First-principles data

## Cl substituting for Ru at the Σ5 (310)[001] symmetric tilt grain boundary in CsCl-type RuAl, most stable site, one solute atom per 0.84 nm²
r2SCAN meta-GGA results
closest Cl-Ru separation at the solute atom: 2.33 Å
closest Cl-Al separation at the solute atom: 2.34 Å
atoms-in-molecules (AIM) charge of the Cl solute atom: -0.81 e
m_Hirshfeld of the Cl solute: 0.00 Bohr magnetons
volume of the Voronoi polyhedron around the Cl solute: 15.1 Å3